First-principles data

hybrid DFT (HSE06) run on F₈SiSr₂ [C2/m], +3% uniaxial strain along [001], other dimensions held finished: calculated smallest direct gap = 8.732 eV, total energy per atom referenced to zero strain = 4.929 meV/atom, uniaxial stress (+ tensile, − compressive) = 3.483 GPa
hybrid DFT (HSE06) run on CdGa4P4S [R3m] finished: calculated smallest direct gap = 2.388 eV, mh* (harmonic average over directions) = 0.277 m0
B3PW91 run on CsF₆TlZr [P312] finished: calculated smallest direct gap = 7.036 eV
HISS run on GaMgSe₂Te₂Tl [C2] finished: calculated smallest direct gap = 1.422 eV